Simulation summary

BiSbTe2I2 (Pm) by RPA@r²SCAN => mixing energy relative to BiTeI and SbTeI in the P3m1 structure -4.480 meV atom⁻¹